Simulation summary

crystal  symmetry  method  BEEF-vdW ensemble uncertainty in the C adsorption energy [eV]
cubic Laves phase Al2La (111) surface  Fd-3m  the study of adsorption in BEEF-vdW (on RPBE's structures)  0.32